1. wurtzite BP in P63mc, (11-20) surface: r2SCAN meta-GGA surface energy σ 1.73 J/m2
2. N2 Sb1 Th2(103) in #139: r2SCAN+rVV10 surface energy σ 1.02 J/m2
3. CdI in P-3m1, (10-13) surface: r2SCAN+rVV10 (remark: perhaps lowered by a distortion) surface energy σ 0.22 J/m2
4. As1 Ba1 Pd1(101̄2) in #194: r2SCAN+rVV10 surface energy σ 0.85 J/m2
5. D019 ZrNi3 in P63/mmc, (0001) surface, no spin: r2SCAN meta-GGA surface energy σ 2.18 J/m2
6. Pa3As4 in I-43d, (100) surface: DFT (PBE) surface energy σ 1.17 J/m2
7. As1 Au1 Mg1(100) in #216: r2SCAN meta-GGA surface energy σ 0.63 J/m2
8. Ba3Pb5 in Cmcm, (100) surface: DFT (PBE) surface energy σ 0.44 J/m2
9. B2 MgAu(221) in #221: r2SCAN meta-GGA surface energy σ 1.03 J/m2
10. Al(111): DFT (PBE) surface energy σ 0.82 J/m2 [expt.: Al (Fm-3m): mean surface energy = 1.08 J/m² (solid at melting point)]
11. KSnP in P63mc, (10-10) surface: r2SCAN+rVV10 surface energy σ 0.61 J/m2
12. Ni1 Si1 Sr1(001) in #62, spin-restricted: r2SCAN meta-GGA surface energy σ 0.69 J/m2
13. ThGe2 in Cmcm, (021) surface: r2SCAN meta-GGA surface energy σ 0.86 J/m2
14. CeNi4In in F-43m, (100) surface: r2SCAN meta-GGA surface energy σ 1.43 J/m2
15. Heusler LuNi₂Sn(331), spin-restricted: r2SCAN meta-GGA surface energy σ 1.44 J/m2
16. LiPr2Ni2 in P4/mbm, (201) surface, no spin: r2SCAN meta-GGA surface energy σ 0.91 J/m2
17. Au1 Li2 Pd1(110) in #225: r2SCAN meta-GGA surface energy σ 0.94 J/m2
18. Os1 Y2(211) in #140: DFT (PBE) surface energy σ 1.10 J/m2
19. Ba2 In1 N1(151) in #63: r2SCAN+rVV10 surface energy σ 0.48 J/m2
20. CsCl-type TiRu(100): r2SCAN+rVV10 surface energy σ 3.34 J/m2
21. K2 Ni3 S2(0001) in #166, spin-restricted: DFT (PBE) surface energy σ 0.08 J/m2
22. Pt1 Ra1 Si1(100) in #14: r2SCAN meta-GGA surface energy σ 0.45 J/m2
23. TiIrGe in Pnma, (101) surface: r2SCAN meta-GGA surface energy σ 1.85 J/m2
24. NbRh in Pmma, (001) surface: r2SCAN+rVV10 surface energy σ 2.38 J/m2
25. Ba1 In3 Rh1(210) in #221: r2SCAN meta-GGA surface energy σ 0.83 J/m2
26. B1 Bi1 Sc3(310) in #221: r2SCAN+rVV10 surface energy σ 1.56 J/m2
27. Ba1 Cu1 N1(100) in #131: r2SCAN meta-GGA surface energy σ 0.69 J/m2
28. Cd1 Lu1 Ni4(111) in #216, spin-restricted: r2SCAN+rVV10 surface energy σ 2.24 J/m2
29. Ca1 Cu1 Si1(0001) in #194, alt. termination: r2SCAN meta-GGA surface energy σ 1.28 J/m2
30. Th(NH2)N in P21, (101) surface: r2SCAN+rVV10 (remark: perhaps lowered by a distortion) surface energy σ 0.63 J/m2
31. Ge1 I1 Mg1 Y1(011̄3) in #156: r2SCAN meta-GGA surface energy σ 0.39 J/m2
32. Au1 Si3 Th2(110) in #44: r2SCAN+rVV10 surface energy σ 1.52 J/m2